DFT results

We ran DFT-r2SCAN on Ca10(AsO4)6S [P-3, trigonal] and found that its per-atom electron population of the occupied As(4s) states is 0.5, its VBM-referenced center of mass of the occupied As 4s partial DOS is -8.80 eV, its per-atom electron population of the occupied As(4p) states is 1.2, its VBM-referenced center of mass of the occupied As 4p partial DOS is -5.38 eV, its per-atom electron population of the occupied O(2p) states is 5.1 and its VBM-referenced center of mass of the occupied O 2p partial DOS is -3.07 eV.

When Y4RhGa [C2/c, monoclinic] is calculated with DFT-r2SCAN, the per-atom electron population of the occupied Y(4d) states is 2.0, the centroid of the occupied Y 4d PDOS (EF = 0) is -1.60 eV, the per-atom electron population of the occupied Rh(4d) states is 8.4, the centroid of the occupied Rh 4d PDOS (EF = 0) is -2.86 eV, the per-atom electron population of the occupied Ga(4s) states is 1.2 and the centroid of the occupied Ga 4s PDOS (EF = 0) is -6.25 eV.

We ran DFT-r2SCAN on Y6MgAl5 [Cmmm, orthorhombic] and found that its per-atom electron population of the occupied Y(4d) states is 2.3, its centroid of the occupied Y 4d PDOS (EF = 0) is -1.89 eV, its per-atom electron population of the occupied Al(3p) states is 2.3 and its centroid of the occupied Al 3p PDOS (EF = 0) is -2.05 eV.

When YRu2B2 [Fddd, orthorhombic] is calculated with DFT-r2SCAN, the per-atom electron population of the occupied Y(4d) states is 1.8, the centroid of the occupied Y 4d PDOS (EF = 0) is -2.61 eV, the per-atom electron population of the occupied Ru(4d) states is 7.2, the centroid of the occupied Ru 4d PDOS (EF = 0) is -2.71 eV, the per-atom electron population of the occupied B(2p) states is 2.4 and the centroid of the occupied B 2p PDOS (EF = 0) is -3.32 eV.

We ran r2SCAN+rVV10 on K2B2S5 [Pnma] and found that its per-atom electron population of the occupied K(3p) states is 6.0, its VBM-referenced center of mass of the occupied K 3p partial DOS is -12.76 eV, its per-atom electron population of the occupied B(2p) states is 2.3, its per-atom electron population of the occupied S(3p) states is 4.5 and its VBM-referenced center of mass of the occupied S 3p partial DOS is -2.49 eV.

When Y2Pt4In3Sn [P-4m2] is calculated with DFT-r2SCAN, the per-atom electron population of the occupied Y(4d) states is 1.9, the centroid of the occupied Y 4d PDOS (EF = 0) is -2.52 eV, the per-atom electron population of the occupied Pt(5d) states is 9.0, the centroid of the occupied Pt 5d PDOS (EF = 0) is -3.40 eV, the per-atom electron population of the occupied In(5s) states is 1.2 and the centroid of the occupied In 5s PDOS (EF = 0) is -6.37 eV.

When Sr2AgAu3Ge4 [P-4m2, tetragonal] is calculated with DFT-r2SCAN, the per-atom electron population of the occupied Ag(4d) states is 9.8, the centroid of the occupied Ag 4d PDOS (EF = 0) is -5.03 eV, the per-atom electron population of the occupied Au(5d) states is 9.6, the centroid of the occupied Au 5d PDOS (EF = 0) is -5.13 eV, the per-atom electron population of the occupied Ge(4s) states is 1.7 and the centroid of the occupied Ge 4s PDOS (EF = 0) is -8.39 eV.

We ran DFT-r2SCAN on Rh2CuBi [Fm-3m, cubic] and found that its per-atom electron population of the occupied Rh(4d) states is 8.5, its centroid of the occupied Rh 4d PDOS (EF = 0) is -2.64 eV, its per-atom electron population of the occupied Cu(3d) states is 9.8, its centroid of the occupied Cu 3d PDOS (EF = 0) is -2.61 eV, its per-atom electron population of the occupied Bi(6s) states is 1.6 and its centroid of the occupied Bi 6s PDOS (EF = 0) is -12.36 eV.